Simulation summary

At the r2SCAN level, Mg on Al's site in Ga7AlAs8 [F-43m] (an ordered alloy) shows a Bader charge on Mg for defect charge state q = -1 of 1.59 e. At the HSE06 on r2SCAN geometries level, an O atom (bonded to 3 Ga; 3.18 Å from the defect) at an O vacancy (charge +2; the missing O was bonded to 3 Ga; nearest metals Ga at 1.6 Å, Ga at 2.1 Å, Ga at 2.2 Å, Ga at 3.1 Å and Ga at 3.3 Å) in Ga2O3 (amorphous) (remark: such values missed their lab check; a learned potential made the glass; includes a lasting rearrangement of the glass) shows a ¹⁷O C_Q of 3.90 MHz.